Q: What does r2SCAN+rVV10 with HSE06 band edges give for a SmSF(001) [P4/nmm]/GaAs(110) [F-43m] heterostructure (remark: 4f levels left out)?
A: The VBO (film − the substrate) is -2.17 eV and the CBO (film − the substrate) is -1.44 eV.

Task: estimate the r2SCAN+rVV10 with HSE06 band edges result for a CaTiO3(001) [Pnma]/KPrO2(10-14) [R-3m] heterostructure (remark: 4f levels left out).
Answer: VBO (film − the substrate) -0.533 eV and CBO (film − the substrate) -1.63 eV

Q: What does r2SCAN+rVV10 with HSE06 band edges give for a CaS(100) [Fm-3m]/ScF3(100) [Pm-3m] heterostructure?
A: The VBO (film − the substrate) is 4.51 eV and the CBO (film − the substrate) is -0.886 eV.

Q: What does r2SCAN+rVV10 with HSE06 band edges give for a Ga2AsP(100) [P-4m2] [zincblende (110)]/SnF4(001) [I4/mmm] heterostructure?
A: The VBO (film − the substrate) is 5.43 eV and the CBO (film − the substrate) is 1.64 eV.

Task: estimate the r2SCAN+rVV10 with HSE06 band edges result for a SiO2(101) [P4_32_12]/Si(100) [Fd-3m] heterostructure.
Answer: VBO (film − the substrate) -4.43 eV and CBO (film − the substrate) 2.05 eV
In experiments on the interface of SiO2 with Si, the conduction band offset is 3.2 eV (SiO2's edge is the higher, polycrystalline Si on amorphous SiO2). In experiments on the interface of SiO2 with Si (amorphous), the valence band offset is 4.9 eV (Si's edge is the higher, film, hole barrier from silicon into the oxide).

Task: estimate the r2SCAN+rVV10 with HSE06 band edges result for an AlP(110) [F-43m]/Sn2S3(101) [Pnma] heterostructure.
Answer: VBO (film − the substrate) -0.535 eV and CBO (film − the substrate) 0.506 eV

Task: estimate the r2SCAN+rVV10 with HSE06 band edges result for a La2SiO5(10-1) [P2_1/c]/Cs2HgO2(110) [I4/mmm] heterostructure.
Answer: VBO (film − the substrate) -0.965 eV and CBO (film − the substrate) 1.87 eV

Task: estimate the r2SCAN+rVV10 with HSE06 band edges result for I-42d CuBSe2(101) on Fd-3m Ge(110).
Answer: VBO (film − the substrate) -0.833 eV and CBO (film − the substrate) 0.841 eV